First-principles data

## Li₂Ga₂S₃Se [C2, no. 5], sheared by +6.75% between the [001] and [010] axes
PBEsol results
calculated smallest direct gap: 2.720 eV

## PbSnSSe [P2/m], -0.8% biaxial strain in the (010) plane
r²SCAN+rVV10+SOC results
E(ε) − E(0): 1.152 meV atom⁻¹
⟨σ∥⟩ (tension positive): -0.885 GPa

## CaLaPd₂Sb₂ [P3̄m1, no. 164], in the unit cell of BaLaPd₂Sb₂
r2SCAN results
average DOS within approximately ±0.2 eV of the Fermi level: 0.251 states/eV per atom

## Au₃TaSeTe₃ [R3m, no. 160]
r2SCAN results
volume per atom: 30.3 Å³ per atom